Calculated properties

[rev-vdW-DF2//r²SCAN+rVV10] (110) face of molybdenum with a half monolayer of atomic oxygen adsorbed in threefold hollow positions (2×1 periodicity), reaction HfCl4 → HfCl3* + Cl*, slab cell with a surface area of 1.12 nm² (remark: not checked against measurements): energy change of reaction from isolated reactants to adsorbed products = -2.34 eV
[binary-encounter-Bethe (BEB) theory on Hartree-Fock orbitals with an ωB97M-V threshold] gaseous SnCpMe3, name: (cyclopentadienyl)trimethyltin (remark: not checked against measurements): total electron ionization (EI) cross-section maximum = 23.9 Å², peak position of the electron-impact ionization cross section = 70 eV
[LAK with a full core hole on r²SCAN geometries] amorphous In-Zn oxide (In:Zn = 1:3), O atom (neighbours Zn at 1.98 Å (which has 4 O), Zn at 1.99 Å (4 O), Zn at 2.06 Å (3 O), In at 2.10 Å (5 O); 2.74 Å from the defect) at an O vacancy (charge 0; the missing O was bonded to 2 In and 2 Zn; nearest metals Zn at 1.6 Å, Zn at 1.8 Å, In at 1.9 Å, In at 2.8 Å and Zn at 2.9 Å), 1 eV broadening, energy scale calibrated to ZnO's measured peak (remark: not checked against measurements; a learned potential made the glass): absolute height of the 1st of 3 peaks in the oxygen K-edge absorption spectrum = 0.83 Mb, cross section at the 2nd of 3 maxima in the O K-edge NEXAFS = 0.76 Mb, peak absorption cross section σ_peak at the oxygen K edge (3rd peak out of 3) = 0.34 Mb
[CCSD(T)//PBE0-D3(BJ)] the gas-phase reaction CoCp(CO)2 + NH3 → Co(NH2)(CO)2 + CpH (remark: not checked against measurements; a ground state's spin is unsure; a large T1 diagnostic): 298 K reaction enthalpy = 243.9 kJ mol⁻¹
[r²SCAN+rVV10] α-Al2O3(0001) bearing 15.3 bridging OH groups per nm², after uptake of 0.7 HF per nm², A = 1.37 nm² per surface cell (remark: a rebuilt layer, which a real surface needn't reach; from a provisional projection): mean H-O ICOHP for added H bonded to 1 O = -9.12 eV, mean H-O bond order (ICOBI) for added H bonded to 1 O = 0.82
[r2SCAN meta-GGA] baddeleyite (ZrO2), Ta_Zr center, charge state +1: Bader atomic charge at a single Zr site (distance to defect centre: 3.6 Å) = 2.67 e, Bader atomic charge at a single O site (distance to defect centre: 3.6 Å) = -1.30 e, Bader atomic charge at a single Zr site (distance to defect centre: 3.9 Å) = 2.67 e
[rev-vdW-DF2//r²SCAN+rVV10] Ru(0001) with a (2×2) overlayer of 0.25 ML O in hcp hollow sites, reaction Hf(NMe2)4 → Hf(NMe2)3* + NMe2* (Hf(NMe2)4 = tetrakis(dimethylamido)hafnium), slab cell with a surface area of 1.01 nm² (remark: not checked against measurements): annealed-surface reaction energy, separated reactants to adsorbed products = -2.45 eV
[transition-state theory on optB88-vdW//r²SCAN+rVV10] TiN(100) (clean surface), RuO4 adsorbed on a full inhibitor layer of butylamine (bound by BuNH2 → C4H10N* + ½ H2; 5.6 per nm²), slab cell with a surface area of 1.78 nm² (remark: not checked against measurements; with estimated vibrations): molecular desorption activation energy from the local Arrhenius slope at 250 °C = 2.13 eV, log10 of the rate constant for non-dissociative desorption in s⁻¹ at 150 °C = -7.6, log10 of the rate constant for non-dissociative desorption in s⁻¹ at 250 °C = -2.7, log10 of the rate constant for non-dissociative desorption in s⁻¹ at 350 °C = 0.5
[LAK on r²SCAN geometries] amorphous In-Ga-Zn-O (In:Ga:Zn = 2:3:1), O atom (bonded to 1 In and 2 Ga at 1.85 to 2.09 Å), quenched, defect-free, sample ID 2 (remark: such values missed their lab check; a learned potential made the glass): ¹⁷O C_Q = 4.70 MHz
[transition-state theory on ωB97M-V//r²SCAN+rVV10] H-terminated Si(001)-(2×1) with one subsurface Ge atom directly below the reaction site, reaction GeH4(g) + H* → GeH3* + H2(g) (exchange with a surface group; the molecule's Ge atom gives one of its own H atoms to the leaving group, and takes the surface's) at a surface Si atom, lateral cell area of 2.36 nm² (remark: not checked against measurements; a lower path may exist): base-10 logarithm of the per-site rate (s⁻¹, per free site) of barrier crossing from the gas at 1 Torr and 400 °C = -10.2, base-10 logarithm of the per-site rate (s⁻¹, per free site) of barrier crossing from the gas at 1 Torr and 600 °C = -6.6, base-10 logarithm of the per-site rate (s⁻¹, per free site) of barrier crossing from the gas at 1 Torr and 800 °C = -4.4, base-10 logarithm of the per-site rate (s⁻¹, per free site) of barrier crossing from the gas at 1 Torr and 1000 °C = -2.8, log10 of the rate coefficient in s⁻¹ for crossing the barrier out of the adsorbed state at 400 °C = -2.8, log10 of the rate coefficient in s⁻¹ for crossing the barrier out of the adsorbed state at 600 °C = 0.9
[HSE06-D3//r²SCAN+rVV10] H2S on an amorphous InGaZnO4 film surface with [OH] = 6.9 nm⁻², coverage 0.86 per nm², reacted: split into SH (on Zn) and H (on O), 1 S-H bond opened (remark: not checked against measurements; one small patch, and a learned potential made the glass; the surface is metastable, as it has a lower form; other products may be lower): E_ads for reactive adsorption from the gas phase (negative if exothermic) = -1.26 eV
[HSE06-D3(BJ)//r²SCAN+rVV10] a-Si3N4 slab terminated by NH2 (4.3 nm⁻²) and NH (4.3 nm⁻²), H2 adsorbed on a full inhibitor layer of butanoic acid (bound by nPrCOOH + NH2* → C4H7O2* + NH3; 4.3 per nm²), slab cell with a surface area of 1.16 nm² (remark: r2SCAN+rVV10 missed its lab check on layers' densities and losses; one patch of a glass that a learned potential made; the slab has a lower form): molecular adsorption energy (negative if bound) = -0.12 eV
[rev-vdW-DF2] CH3CH(CH3)NCH2 on the (111) surface of nickel (remark: this method missed its lab check): E_ad (negative = bound) = -1.48 eV, E_f [CH4(g)/NH3(g)/H2(g) reference] = 2.69 eV
[DFT-LDA] HfO2 in the polar orthorhombic (Pca2₁) phase with anion-site N (3.12%) and compensating vacancies on 1.56% of the O sites, (111) epilayer, biaxial strain ε_∥ = -2%, cell contents Hf32O61N2 (remark: not checked against measurements): unit-cell parameter a = 5.143 Å, lattice constant b = 4.944 Å, c lattice parameter = 4.987 Å
[LAK on r²SCAN geometries] amorphous In-Ga-Zn-O (In:Ga:Zn = 4:2:3), In atom (bonded to 5 O; 3.80 Å from the defect) at interstitial H (charge -1; as a hydroxyl; nearest metals Zn at 2.4 Å, Zn at 2.4 Å, Ga at 2.5 Å, Zn at 2.6 Å and Ga at 2.8 Å) (remark: such values missed their lab check, which had only other elements; a learned potential made the glass; it may ionize in a larger cell; metals trap two of the electrons, and in HSE06 such forms are almost never as stable as charge +1): ¹¹⁵In quadrupolar coupling constant C_Q = 85 MHz
[LAK on r²SCAN geometries] amorphous Ga-Zn-O with Ga:Zn = 1:1, Zn atom (bonded to 4 O; 3.30 Å from the defect) at interstitial H (charge -1; as H on metal; nearest metals Ga at 1.6 Å, Ga at 2.2 Å, Ga at 3.0 Å, Zn at 3.1 Å and Zn at 3.3 Å) (remark: such values missed their lab check; a learned potential made the glass; usually not the lowest form at this charge; the sign means little, as η is near 1): ⁶⁷Zn quadrupolar coupling constant C_Q = 19.5 MHz
[ωB97M(2)//PBE0-D3(BJ)] gas-phase reaction SeH(NiPr2) → Se + HNiPr2 (remark: not checked against measurements): 298 K reaction enthalpy = 118.1 kJ mol⁻¹
[r²SCAN-D4//ωB97X-D3(BJ)] the gas-phase dissociation RuF3Cl → RuF2Cl + F (remark: not checked against measurements; a ground state's spin is unsure): energy required to break the bond at T = 0 K = 3.65 eV
[r²SCAN on r²SCAN+rVV10 geometries] TaN(100) (cubic, clean, distorted), C atom (bonded to 3 H and C; one of 2 alike) of intact adsorbed iPrOH, areal coverage of 0.65 per square nanometer (remark: the thin slab distorts; the surface is metastable, as it has a lower form): Bader atomic charge q(C) in the electronic ground state = 0.04 e, range (max − min) of C 1s shifts over like atoms in the initial-state approximation = 0.24 eV
[optB88-vdW//rev-vdW-DF2] reaction Co(iPr-dad)2* → Co(CH3CH(CH3)NCHCNCH(CH3)CH3)(iPr-dad)* + H* on Co/Si-terminated CoSi(100) precovered with 20.5 Co per nm², 1.56 nm² cell, iPr-dad: 1,4-diisopropyl-1,4-diazabutadiene (remark: the same calculation in rev-vdW-DF2 missed its lab check on clean surfaces' barriers; a structure isn't fully relaxed): TS energy vs. gas-phase reactant = -3.14 eV
[scalar-relativistic MP2] isolated neutral Kr–Hf diatomic system, lowest electronic state found, unrestricted calculation (remark: unlike r2SCAN's): difference between the numbers of majority- and minority-spin electrons at 1.1 Å = 0.00, difference between the numbers of majority- and minority-spin electrons at 1.2 Å = 2, difference between the numbers of majority- and minority-spin electrons at 1.3 Å = 2, difference between the numbers of majority- and minority-spin electrons at 1.4 Å = 2, difference between the numbers of majority- and minority-spin electrons at 1.5 Å = 2, difference between the numbers of majority- and minority-spin electrons at 1.6 Å = 2
[r²SCAN-D4/SMD//B3LYP-D4] aqueous cleavage of the B-O bond of [B(OH)3-OH]⁻ by H2O2 (keeping its O-O bond), dissociative route in 1 M etchant with 3 extra explicit solvent waters (remark: this method missed its lab check): effective activation Gibbs energy at 25 °C (maximum rise above the lowest preceding minimum, reactants included) = 38.2 kJ mol⁻¹, lg(k/s⁻¹) per bond from Eyring theory at 25 °C and c(etchant) = 1 mol/L = 6.1
[r²SCAN+rVV10] unsupported (011) nanosheet comprising 8 cationic layers of orthorhombic Pca21-Hf0.5Zr0.5O2, spontaneous polarization along c, Hf/Zr/Hf/Zr plane sequence, top and bottom surfaces each with 3 NH3 added per 37 Å² (remark: not checked against measurements): interlayer relaxation between cation layers 7 and 8 relative to the bulk (numbered from the positive polar surface) = -5.3 %
[LC-ωPBE-D3(BJ)/SMD//B3LYP-D4] Ga-P bond oxidation in an aqueous medium with Br2 as the oxidizing agent (GaP represented by a GaCl2(H2O)-PH2 cluster), 3 extra explicit H2O, [etchant] = 1 M, multistep oxidation pathway (remark: this method missed its lab check; in ωB97M-V/SMD it lies below a neighboring minimum, so is no barrier from that side; includes the metal's uptake of water; the metal may hold too few waters): G(TS2) − G(separated reactants) for the Ga–P bond-breaking step at 25 °C = -156.2 kJ mol⁻¹